At the r2SCAN meta-GGA level, the 193Ir Mössbauer spectrum of Ti3IrS6 [R-3] shows a quadrupolar splitting for Ir of 0.24 mm/s, an electric field gradient V_zz at Ir of 1.56 ×10²¹ V/m² and an Ir quadrupolar asymmetry parameter η_Q of 0.00.

According to r2SCAN meta-GGA, the Mössbauer signal from 197Au nuclei in hexagonal La5AuSn3 [P63/mcm, No. 193] has a quadrupolar splitting for Au of -0.21 mm/s, an electric field gradient V_zz at Au of -1.98 ×10²¹ V/m² and an Au quadrupolar asymmetry parameter η_Q of 0.00.

At the r²SCAN+rVV10 level, the Mössbauer signal from 197Au nuclei in rhombohedral AuSn2Se [R-3m, No. 166] shows a quadrupolar splitting for Au of -1.73 mm/s, an electric field gradient V_zz at Au of -16.3 ×10²¹ V/m² and an Au quadrupolar asymmetry parameter η_Q of 0.00.

According to r2SCAN meta-GGA, the Mössbauer signal from 193Ir nuclei in orthorhombic WIrP [Pnma, No. 62] has a quadrupolar splitting for Ir of 1.59 mm/s, an electric field gradient V_zz at Ir of 9.48 ×10²¹ V/m² and an Ir quadrupolar asymmetry parameter η_Q of 0.75.

According to r2SCAN meta-GGA, the 193Ir Mössbauer spectrum of Ir2NbGa [I4/mmm] has a quadrupolar splitting for Ir of 0.08 mm/s, an electric field gradient V_zz at Ir of 0.51 ×10²¹ V/m² and an Ir quadrupolar asymmetry parameter η_Q of 0.00.

According to r2SCAN meta-GGA, the Mössbauer signal from 197Au nuclei in orthorhombic KNa2AuO2 [Pnnm, No. 58] has a quadrupolar splitting for Au of -5.83 mm/s, an electric field gradient V_zz at Au of -54.9 ×10²¹ V/m² and an Au quadrupolar asymmetry parameter η_Q of 0.06.

According to r²SCAN+rVV10, the Mössbauer signal from 193Ir nuclei in monoclinic Sr4Fe3IrSi4 [Pm, No. 6] has a quadrupolar splitting for Ir of 0.89 mm/s, an electric field gradient V_zz at Ir of 5.46 ×10²¹ V/m² and an Ir quadrupolar asymmetry parameter η_Q of 0.57.

At the r2SCAN meta-GGA level, the Mössbauer signal from 197Au nuclei in trigonal Zr2Cu3AuAl2 [P3m1, No. 156] shows a quadrupolar splitting for Au of -0.44 mm/s, an electric field gradient V_zz at Au of -4.17 ×10²¹ V/m² and an Au quadrupolar asymmetry parameter η_Q of 0.00.

According to r2SCAN meta-GGA, the Mössbauer signal from 193Ir nuclei in hexagonal IrAl6Ge2 [P-62m, No. 189] has a quadrupolar splitting for Ir of 2.32 mm/s, an electric field gradient V_zz at Ir of 15.0 ×10²¹ V/m² and an Ir quadrupolar asymmetry parameter η_Q of 0.00.

According to r2SCAN meta-GGA, the Mössbauer signal from 193Ir nuclei in tetragonal Ir2AlB2 [I4/mmm, No. 139] has a quadrupolar splitting for Ir of -2.03 mm/s, an electric field gradient V_zz at Ir of -13.1 ×10²¹ V/m² and an Ir quadrupolar asymmetry parameter η_Q of 0.00.

At the r2SCAN meta-GGA level, the 197Au Mössbauer spectrum of Sr2Mg6Au3 [P-62m] shows a quadrupolar splitting for Au of -0.95 mm/s, an electric field gradient V_zz at Au of -8.79 ×10²¹ V/m² and an Au quadrupolar asymmetry parameter η_Q of 0.38.

According to r2SCAN meta-GGA, the Mössbauer signal from 193Ir nuclei in tetragonal Mg2IrPd [P4/mmm, No. 123] has a quadrupolar splitting for Ir of 1.06 mm/s, an electric field gradient V_zz at Ir of 6.89 ×10²¹ V/m² and an Ir quadrupolar asymmetry parameter η_Q of 0.00.

According to r2SCAN meta-GGA, the Mössbauer signal from 193Ir nuclei in rhombohedral Cr2IrN [R3m, No. 160] has a quadrupolar splitting for Ir of -0.97 mm/s, an electric field gradient V_zz at Ir of -6.18 ×10²¹ V/m² and an Ir quadrupolar asymmetry parameter η_Q of 0.33.

At the r²SCAN+rVV10 level, the Mössbauer signal from 193Ir nuclei in rhombohedral La8IrSe4S3 [R-3m, No. 166] shows a quadrupolar splitting for Ir of 0.67 mm/s, an electric field gradient V_zz at Ir of 4.33 ×10²¹ V/m² and an Ir quadrupolar asymmetry parameter η_Q of 0.00.

According to r2SCAN meta-GGA, the Mössbauer signal from 197Au nuclei in orthorhombic Ti6Nb5Au [Immm, No. 71] has a quadrupolar splitting for Au of -0.12 mm/s, an electric field gradient V_zz at Au of -1.07 ×10²¹ V/m² and an Au quadrupolar asymmetry parameter η_Q of 0.69.

At the r2SCAN meta-GGA level, the Mössbauer signal from 193Ir nuclei in tetragonal Ti2Fe2IrPdAl2 [P-4m2, No. 115] shows a quadrupolar splitting for Ir of -0.37 mm/s, an electric field gradient V_zz at Ir of -2.34 ×10²¹ V/m² and an Ir quadrupolar asymmetry parameter η_Q of 0.37.